First-principles data

Task: estimate the PBEsol result for tetragonal Li2BaTa2O7 in I4/mmm, No. 139 (ε_[110] = +1.5%, uniaxial) (remark: doubtful).
Answer: harmonic mean of the directional hole effective masses 1.395 m0